crystal & symmetry & case & theory & remark & result \\
\hline
BaAuGa$_{2}$ & - & (001) film, ~14 Å thick, indexed on the ordered crystal's axes, outermost Ga replaced by In & MS-B86bl & - & average DOS within approximately ±0.2 eV of the Fermi level 0.618 states/eV per atom \\
(11$\bar{2}$0) Zr$_{3}$NbC$_{2}$N$_{2}$ surface & R$\bar{3}$m & thickness t = 8.1 Å & r2SCAN+SOC & - & average DOS within approximately ±0.2 eV of the Fermi level 0.366 states/eV per atom \\
Ca2Zn3In & Cm & - & HSE & - & average DOS within approximately ±0.2 eV of the Fermi level 0.379 states/eV per atom \\
Y$_{3}$CuZn$_{2}$ & P4/mmm & - & GGA-PBEsol & - & average DOS within approximately ±0.2 eV of the Fermi level 0.974 states/eV per atom; G$_{H}$ 34.32 GPa; Hill Young's modulus E$_{H}$ 88.50 GPa; C$_{11}$ 105.6 GPa; C$_{12}$ 55.07 GPa; C$_{13}$ 51.56 GPa \\
(001) Pt$_{8}$Ni surface & I4/mmm & thickness t = 5.8 Å & r²SCAN & - & average DOS within approximately ±0.2 eV of the Fermi level 1.316 states/eV per atom; spin polarisation of the electronic states near the Fermi level -12.93 %; maximum local spin moment 1.187 μB \\
NbMoSe2Te2 & Cm & - & r2SCAN+rVV10 & - & average DOS within approximately ±0.2 eV of the Fermi level 0.624 states/eV per atom \\
(010) Pd$_{6}$AuZn$_{2}$ surface & Fmmm & thickness t = 10.9 Å & GGA-PBEsol & - & average DOS within approximately ±0.2 eV of the Fermi level 0.614 states/eV per atom \\
(110) Ca$_{4}$Mg surface & I4/m & thickness t = 13.6 Å & GGA-PBEsol & - & average DOS within approximately ±0.2 eV of the Fermi level 1.417 states/eV per atom \\
CrRh$_{3}$ & - & (100) film, thickness ≈ 8 Å, Pt substituted for the outermost Cr & HSE & - & average DOS within approximately ±0.2 eV of the Fermi level 0.887 states/eV per atom \\
(311) Cu3Au-type PdCu$_{3}$ surface & - & thickness t = 6.6 Å & GGA-PBEsol & doubtful & average DOS within approximately ±0.2 eV of the Fermi level 0.367 states/eV per atom \\
Mg3Y3Pt2Al & P-62m & - & HSE & - & average DOS within approximately ±0.2 eV of the Fermi level 0.579 states/eV per atom \\
(110) SrMg$_{2}$Au surface & Cmcm & thickness t = 12.3 Å & GGA-PBEsol & - & average DOS within approximately ±0.2 eV of the Fermi level 0.714 states/eV per atom \\
(100) CaLa$_{2}$As$_{2}$ surface & P4/mbm & thickness t = 4.0 Å & HSE & - & average DOS within approximately ±0.2 eV of the Fermi level 1.141 states/eV per atom \\
Ti2Pt3 & Cmcm & - & r²SCAN & - & average DOS within approximately ±0.2 eV of the Fermi level 0.588 states/eV per atom \\
(110) NiB surface & Pnma & thickness t = 7.8 Å & GGA-PBEsol & - & average DOS within approximately ±0.2 eV of the Fermi level 0.396 states/eV per atom \\
(100) AgSnBi surface & I4mm & thickness t = 8.4 Å & r2SCAN+D3(BJ)-ATM & - & average DOS within approximately ±0.2 eV of the Fermi level 0.453 states/eV per atom \\